Simulation summary

Compound & Symmetry & Case & Functional & Remark & Formation enthalpy change of the defect in charge state 0 with +2% equibiaxial strain in the (001) plane [meV] \\
\hline
HfSiO4 & I41/amd & Ti on Hf's site next to a vacancy of O, in its lowest form at each charge & HSE06 hybrid DFT & it may have changed its form; not checked against measurements & 116 \\